DFT results

compound, method, theoretical band gap volume deformation potential [eV], dE_g/dP [meV per GPa], theoretical change in the minimum direct gap per unit volumetric strain [eV]
inverse perovskite strontium lithium hydride, r2SCAN+rVV10, -0.58, 12.7, 0.17